First-principles data

According to PW6B95-D3(BJ)//ωB97X-D3(BJ), the gas-phase reaction CH3CH2SH + Si(O)(OSiH3)2 → Si(OH)(OSiH3)2(SCH2CH3) (second reactant: a molecular model of a silanone, which is an Si=O; surface modeled: silica) (remark: not checked against measurements) has a reaction enthalpy at 298 K of -244.8 kJ/mol.

According to r2SCAN-D4//ωB97X-D3(BJ), the addition reaction MoOCl4 + BH3 → MoH(BH2O)Cl4 in the gas phase (remark: not checked against measurements; a species has a lower, rearranged form) has a reaction enthalpy at 298 K of -30.3 kJ/mol.